Computed values

Fe5Co2Pt2Ni in P4mm (-2.4% biaxial strain in the (100) plane) was studied in PBEsol+DMFT, where its maximum long-time d-shell magnetic moment in the paramagnetic phase equals 2.504 μ_B and its maximum short-time (τ = 0) d-shell moment equals 2.761 μ_B. BaMn2NP in Cmcm (at 10 GPa) was studied in PBEsol+DMFT (remark: not the ground state), where its maximum long-time d-shell magnetic moment in the paramagnetic phase equals 1.479 μ_B, its maximum short-time (τ = 0) d-shell moment equals 2.454 μ_B and its effective mass enhancement equals 3.128. Within PBEsol+DMFT, NaTlMnH6 (sodium thallium manganese hydride) in No. 216 (remark: not the ground state) is found to have a maximum long-time d-shell magnetic moment in the paramagnetic phase of 3.160 μ_B and a maximum short-time (τ = 0) d-shell moment of 3.360 μ_B. Within PBEsol+DMFT, VRb2Br2I4 in No. 139 is found to have a maximum long-time d-shell magnetic moment in the paramagnetic phase of 1.209 μ_B, a maximum short-time (τ = 0) d-shell moment of 1.838 μ_B and an effective mass enhancement of 3.328.